[harmonic transition-state theory on rev-vdW-DF2] elementary step SiH2Cl2* → SiH2Cl* + Cl* on the Cl-precovered (9.1 per nm²) Si-terminated NbSi2(10-12) surface, supercell area of 1.53 nm² (remark: this method missed its lab check on clean surfaces' barriers; the surface itself rearranges; the layer rearranges into a lower form than its reference; an adsorbed state may be short-lived; it may split as it lands; the layer has a lower arrangement that the search missed; counts from the reactant's rearranged layer; the top may be too high, as its layer is in a higher form than the reactant's; the search may have missed a lower arrangement of the layer; may include a further rebuilding of the surface; only an estimate, as no saddle converged): log10(kf/s⁻¹) at 200 °C = -7.8, log10(kf/s⁻¹) at 300 °C = -4.7, log10(kf/s⁻¹) at 400 °C = -2.5
[r2SCAN ΔSCF] amorphous Ga-Zn oxide (Ga:Zn = 1:2), Ga atom (neighbours O at 1.85, 1.87 and 1.88 Å; H at 1.64 Å; nearest metal Zn at 2.96 Å; 1.64 Å from the defect) at an O vacancy holding one H (charge +1; as H on metal; the missing O was bonded to 1 Ga and 3 Zn; nearest metals Ga at 1.8 Å, Zn at 2.0 Å, Zn at 2.3 Å, Zn at 3.1 Å and Ga at 3.4 Å) (remark: not checked against measurements; a learned potential made the glass; includes a lasting rearrangement of the glass; without the cell's charged background, about 0.2 eV higher per unit of positive charge): Ga 2p core-level binding energy shift relative to the Ga average in the defect-free film = 0.58 eV
[r2SCAN] amorphous In-Ga-Zn oxide (In:Ga:Zn = 2:1:3), In atom (bonded to 6 O; 3.31 Å from the defect) at interstitial H (charge -1; as H on metal; nearest metals Zn at 1.7 Å, Zn at 1.9 Å, Zn at 2.5 Å, Zn at 2.8 Å and Zn at 3.1 Å) (remark: not checked against measurements; a learned potential made the glass; usually not the lowest form at this charge; includes a lasting rearrangement of the glass; without the cell's charged background, about 0.2 eV higher per unit of positive charge; with the core hole its sign may differ): initial-state In 1s core-level binding energy shift relative to the In average in the defect-free film = -0.21 eV, change in the atom's initial-state In 1s binding energy on introducing the defect = -0.09 eV
[r2SCAN] amorphous oxide of In and Ga in the atomic ratio 1:5, Ga atom (bonded to 4 O; 2.70 Å from the defect) at an O vacancy (charge +2; the missing O was bonded to 4 Ga; nearest metals Ga at 2.1 Å, Ga at 2.3 Å, Ga at 2.4 Å, Ga at 2.7 Å and Ga at 3.1 Å) (remark: such values missed their lab check; a learned potential made the glass; includes a lasting rearrangement of the glass): ⁷¹Ga quadrupolar coupling constant C_Q = -15.0 MHz, quadrupole asymmetry parameter η = 0.83
[HSE06 on r2SCAN geometries] amorphous oxide of In and Zn in the atomic ratio 2:1, In atom (bonded to 5 O; 3.77 Å from the defect) at an O vacancy (charge 0; the missing O was bonded to 3 In; nearest metals In at 1.7 Å, In at 2.1 Å, In at 3.4 Å, In at 3.6 Å and In at 3.8 Å) (remark: such values missed their lab check, which had only other elements; a learned potential made the glass; it may ionize in a larger cell): ¹¹⁵In NQCC (C_Q) = -212 MHz
[DD-PBE0 on HSE06 geometries] 2H-AlN, complex formed by a titanium atom occupying an aluminum lattice site and a magnesium atom occupying an aluminum lattice site (Ti_Al–Mg_Al), charge +1, spin 1/2, about Cs symmetry, nucleus: Mg with 4 N at 1.98 to 2.21 Å, part of the defect, 2.21 Å from the atom with the most spin: ²⁵Mg NQCC = 19.6 MHz, spin density integrated over the atom's Voronoi cell = 0.027 electrons
[rev-vdW-DF2] the reaction Si3H8* → SiH3SiHSiH3* + H* on Si-terminated Mo3Si(110) precovered with 7.4 Br per nm², 1.35 nm² cell (remark: this method missed its lab check on clean surfaces' barriers; it may split as it lands; the saddle has no imaginary mode on a rigid slab): activation barrier relative to the adsorbed reactant = 0.97 eV
[DD-r2SCAN] 4H-SiC, complex formed by a missing silicon atom and an aluminum atom occupying a silicon lattice site (v_Si–Al_Si), Si h site and Si k site, spin polarization 1 μB at q=0, 2 μB at q=-1, metastable atomic arrangement at q=0 (remark: the same atoms are lower as another defect; may be a broken-symmetry spin state; the spin is unsure; the pair isn't bound at some charges; such values missed their lab check): ΔE_rel at q = 0, initial geometry q = -1 = 0.25 eV, dimensionless Huang–Rhys coupling constant S for the defect relaxing in charge state 0 from its charge -1 geometry = 4.2, effective vibrational quantum ħΩ at charge 0 along the generalized coordinate Q between charge states 0 and -1 = 47 meV, ΔE_rel at q = -1, initial geometry q = 0 = 0.33 eV, dimensionless Huang–Rhys coupling constant S for the defect relaxing in charge state -1 from its charge 0 geometry = 5.6, effective vibrational quantum ħΩ at charge -1 along the generalized coordinate Q between charge states 0 and -1 = 49 meV
[PBEsol] hexagonal TiSi2 (#180), C40-type, [0001] tensile loading, transverse and shear stresses relaxed (remark: the same calculation in r2SCAN missed its lab check; in r2SCAN an instability sets in before the peak): theoretical tensile strength, taken at the first true-stress peak = 36.2 GPa
[PBEsol on HSE06 geometries] alpha-Al2O3, complex formed by a zirconium atom occupying an aluminum lattice site and a gallium atom occupying an aluminum lattice site (Zr_Al–Ga_Al), charge 0, spin 1/2, about C1 symmetry, nucleus: Al with 6 O at 1.80 to 2.00 Å, 3.25 Å from the atom with the most spin (remark: this charge is never the stable one; the isotropic part lacks core polarization): a_iso(²⁷Al) = 15.8 MHz, b(²⁷Al) = (A∥ − A_iso)/2 = 0.79 MHz
[r2SCAN+rVV10] Rh 6-mer on Si(111) with a complete CH3 termination of one CH3 on every top Si atom, most stable 3D or vertical isomer (remark: may include a change of the surface itself; an atom lies within the surface; the lowest form lies wholly beneath the top layer): minimum intra-cluster Rh-Rh bond length = 2.76 Å, shortest distance to a surface Si atom = 2.25 Å, net Hirshfeld spin moment of the cluster = 0.1 Bohr magnetons, metal–support adhesion energy of the whole cluster, with the free cluster held in its adsorbed shape (positive if bound) = 24.89 eV
[r2SCAN] amorphous oxide of Ga and Zn in the atomic ratio 5:1, Ga atom (with a share of the trapped electrons; neighbours O at 1.92, 1.93 and 1.99 Å; nearest metal Ga at 2.53 Å; 1.47 Å from the defect) at an O vacancy (charge 0; the missing O was bonded to 3 Ga; nearest metals Ga at 1.5 Å, Ga at 1.6 Å, Ga at 2.3 Å, Ga at 3.4 Å and Ga at 3.4 Å) (remark: not checked against measurements; a learned potential made the glass; with the core hole its sign may differ): initial-state Ga 1s core-level binding energy shift relative to the Ga average in the defect-free film = -0.02 eV, change in the atom's initial-state Ga 1s binding energy on introducing the defect = -0.04 eV
[ωB97X-D3(BJ)] first-order saddle point on the gas-phase protolysis pathway from SiHCl(OCH3)2 + CH3OH to SiH(OCH3)3 + HCl, on the singlet potential energy surface: interatomic distance R(H-Cl) of the incipient bond = 1.90 Å, Mayer bond order (MBO) of the H–Cl bond being formed = 0.24
[binary-encounter-Bethe (BEB) theory on Hartree-Fock orbitals with an ωB97M-V threshold] gaseous SnF4(thf), name: tetrafluoro(tetrahydrofuran)tin (remark: this method missed its lab check): σ_max (total electron-impact ionization) = 16.3 Å²
[HSE06 on r2SCAN geometries] amorphous In-Ga-Zn oxide (In:Ga:Zn = 1:3:2), O atom (bonded to 2 In and 1 Ga; 3.66 Å from the defect) at interstitial H (charge -1; as a hydroxyl; nearest metals Ga at 2.4 Å, Zn at 2.4 Å, In at 2.7 Å, Ga at 3.0 Å and Ga at 3.0 Å) (remark: such values missed their lab check; a learned potential made the glass; metals trap two of the electrons, and in HSE06 such forms are almost never as stable as charge +1): electric quadrupole coupling constant C_Q of the O-17 nucleus = 6.48 MHz
[PBE0-D3(BJ)//ωB97X-D3(BJ)] gas-phase reaction WOCl3F + HCl → WOCl4 + HF (remark: the same calculation in ωB97M-V missed its lab check on transition metals' reaction enthalpies): enthalpy change of the reaction at 298 K = 16.0 kJ/mol
[r2SCAN on HSE06 geometries] hexagonal GaN, complex formed by a magnesium atom occupying a gallium lattice site and a cadmium atom occupying a gallium lattice site (Mg_Ga–Cd_Ga), charge -1, spin 1/2, about Cs symmetry, nucleus: N with 2 Ga at 1.91 Å, 1 Mg at 2.05 Å and 1 Cd at 2.25 Å, with the most spin: e²Qq/h (¹⁴N) = 4.02 MHz, spin density integrated over the atom's Voronoi cell = 0.548 electrons
[PBEsol on r2SCAN geometries] an extra Rh atom in amorphous W39Si23N38, relaxed from the largest voids, mean over sites (remark: the same calculation in r2SCAN missed its lab check; a learned potential made the glass; an estimate, as the glass settled further at some sites; the glass settled further at some sites; single hops understate the barrier to diffusion): E_sol at the saddle point of the easiest hop, referenced to bulk Rh = 1.22 eV
[r2SCAN+rVV10] wurtzite Al0.67Sc0.33N in which Hf replaces 8.33% of the cations and C replaces 8.33% of the anions, zero stress, one Al28Sc16Hf4C4N44 SQS supercell, coherent switching path through the planar layered-hexagonal structure (remark: this method missed its lab check; real films switch at far lower fields): forward intrinsic coercive field (maximum-slope estimate from the switching path) = 9.9 MV/cm, Ec,int from the path's maximum slope, backward direction = 8.3 MV/cm
[HSE06] monoclinic HfO2, complex formed by a niobium atom occupying a hafnium lattice site and a magnesium atom occupying a hafnium lattice site (Nb_Hf–Mg_Hf), charge 0, spin 1/2, about C1 symmetry, nucleus: Nb with 7 O at 1.84 to 2.31 Å, part of the defect, 4.24 Å from the atom with the most spin (remark: transition-metal guests' couplings missed their lab check; this charge is never the stable one): smallest-magnitude principal value of the ⁹³Nb hyperfine tensor = -0.09 MHz, intermediate-magnitude principal value of the ⁹³Nb hyperfine tensor = 0.20 MHz, ⁹³Nb HFC principal value (largest in magnitude) = 0.49 MHz, core spin-polarization correction to the Fermi-contact hyperfine parameter a_iso of ⁹³Nb = 0.02 MHz
[HSE06] B-Nb2O5, hafnium atom occupying a niobium lattice site (Hf_Nb) (remark: spin-orbit coupling matters here, and is left out; less sure for a partly filled d or f shell; the host's gap is unsure): (+/-) thermodynamic transition level above the valence band edge = 1.09 eV, (+/-) thermodynamic transition level below the conduction band edge = 2.99 eV
[rev-vdW-DF2//r2SCAN+rVV10] ZrCp(NMe2)3 adsorbed on α-cristobalite SiO2(101) with 4.9 F per nm², coverage 0.61 per nm², reacted: split into ZrC9H17N2F (with F from the surface, unbound) and C2H6N (on Si), 1 Zr-N bond opened (remark: not checked against measurements; other products may be lower): reactive adsorption energy from the gas (negative if exothermic) = -1.27 eV
[LDA] tetragonal (P42/nmc) Hf0.25Zr0.75O2 with Ca on 6.25% of the cation sites and compensating vacancies on 3.12% of the O sites, stress-free, one quasi-random Zr23Hf7Ca2O62 cell (remark: the same calculation in r2SCAN+rVV10 missed its lab check; the tetragonal cell is distorted, and is tetragonal only on average): average clamped static dielectric constant = 34.8, lowest principal low-frequency permittivity at constant strain, electronic plus ionic = 26.2, ε2^S (static, ε1^S ≤ ε2^S ≤ ε3^S, principal values) = 30.0, largest principal static relative permittivity ε^S = 48.1
[HSE06] galena (PbS) (#225), germanium atom occupying a sulfur lattice site (Ge_S) (remark: spin-orbit coupling matters here, and is left out; a lower state may be missing; this method missed its lab check): (-/2-) thermodynamic transition level above the valence band edge = 0.16 eV, (-/2-) thermodynamic transition level below the conduction band edge = 0.64 eV